Computed values

maricite-type NaFePO4 / r²SCAN+U / elastic stiffness C44: 28.5 GPa / elastic stiffness C55: 58.8 GPa / elastic stiffness C66: 48.8 GPa
YPd6Sb [P4/mmm] / DFT-r2SCAN / elastic stiffness C11: 234 GPa / elastic stiffness C12: 93.3 GPa / elastic stiffness C13: 121 GPa / elastic stiffness C33: 205 GPa / elastic stiffness C44: 61.3 GPa / elastic stiffness C66: 13.4 GPa
K2V3O8 [P4bm] / r²SCAN+U / elastic stiffness C11: 122 GPa / elastic stiffness C12: 60.3 GPa / elastic stiffness C13: 21.4 GPa / elastic stiffness C33: 31.0 GPa / elastic stiffness C44: 9.2 GPa / elastic stiffness C66: 42.0 GPa
Y8P4S3 [C2/m] / DFT-r2SCAN / elastic stiffness C44: 45.2 GPa / elastic stiffness C55: 44.4 GPa / elastic stiffness C66: 43.1 GPa / elastic stiffness C15: 0.7 GPa / elastic stiffness C25: 0.8 GPa / elastic stiffness C35: 0.9 GPa
Mg8Al3 [P-1] / DFT-r2SCAN / elastic stiffness C45: 1.0 GPa / elastic stiffness C46: -5.0 GPa / elastic stiffness C56: 1.1 GPa
Ba2Ca(HPO4)2(H2PO4)2 [P2_1/c] / DFT-r2SCAN / elastic stiffness C11: 96.8 GPa / elastic stiffness C12: 36.6 GPa / elastic stiffness C13: 54.6 GPa / elastic stiffness C22: 64.2 GPa / elastic stiffness C23: 44.9 GPa / elastic stiffness C33: 108 GPa
Ca(H2PO4)2·H2O [P-1] / r²SCAN+rVV10 / elastic stiffness C44: 23.8 GPa / elastic stiffness C55: 31.1 GPa / elastic stiffness C66: 23.2 GPa / elastic stiffness C14: -5.8 GPa / elastic stiffness C15: -1.7 GPa / elastic stiffness C16: 2.3 GPa
Mg2Au3 [I4/mmm] / DFT-r2SCAN / elastic stiffness C11: 109 GPa / elastic stiffness C12: 96.5 GPa / elastic stiffness C13: 86.4 GPa / elastic stiffness C33: 176 GPa / elastic stiffness C44: 48.9 GPa / elastic stiffness C66: 60.4 GPa
Ca3GaSi3 [Imm2] / DFT-r2SCAN / elastic stiffness C11: 144 GPa / elastic stiffness C12: 28.3 GPa / elastic stiffness C13: 29.0 GPa / elastic stiffness C22: 96.7 GPa / elastic stiffness C23: 24.3 GPa / elastic stiffness C33: 132 GPa
V4W3Cr2 [C2/m] / DFT-r2SCAN / elastic stiffness C46: -1.8 GPa
C21H30CuF6Sb [R3] / r²SCAN+rVV10 / elastic stiffness C11: 24.3 GPa / elastic stiffness C12: 10.4 GPa / elastic stiffness C13: 8.7 GPa / elastic stiffness C33: 22.5 GPa / elastic stiffness C44: 3.2 GPa / elastic stiffness C14: -0.1 GPa
La [Im-3m] / DFT-r2SCAN (remark: elastically unstable) / elastic stiffness C11: 21.0 GPa / elastic stiffness C12: 28.8 GPa / elastic stiffness C44: 13.7 GPa [measured: C44 10 GPa (bcc, bcc phase, stabilised by temperature)]